Computed values

Mo3ReS7Te in P3m1, neutral Re-on-Mo antisite (site 1 of 3), 36-atom cell, from the pure elements
functional: DFT-LDA
remark: doubtful: it includes the strain energy of another functional's geometry
formation enthalpy: 1.91 eV

ordered Ge$_{0.75}$Si$_{0.25}$(100) slab in C2/m, 19.5 Å slab, dangling bonds saturated with H
functional: r²SCAN
surface energy referenced to the bulk and molecular H$_{2}$: 0.302 J m⁻²

TaIrSi(010) slab in Pnma, film thickness 7.6 Å
functional: MACE-MPA-0 (machine-learned potential)
surface energy γ: 2.81 J m⁻²

Sr$_{2}$HfTiO$_{6}$(100) slab in I4/m, film thickness 5.6 Å
functional: GGA-PBE
remark: doubtful: it includes the strain energy of another functional's geometry
surface energy γ: 0.96 J m⁻²

theophrastite (H$_{2}$NiO$_{2}$), atomically thin sheet, 3-layer slab
functional: r²SCAN+rVV10
m$_{h}$* (harmonic average over directions): 1.108 m_0
max. atomic spin moment m$_{s}$: 1.686 μ_B

CaMoO$_{4}$(001) slab in I4$_{1}$/a, film thickness 11.1 Å
functional: r²SCAN
electron affinity: 3.99 eV

In2SbBi, Ge substituting for Bi (site 2 of 3) in a sheet, 1 in 6
functional: GGA-PBEsol
remark: doubtful
density of electronic states g(E) within roughly 0.4 eV on either side of the Fermi level: 0.341 states/eV per atom

MgH$_{2}$O$_{2}$, atomically thin sheet
functional: GGA-PBE
ionization potential (IP): 4.52 eV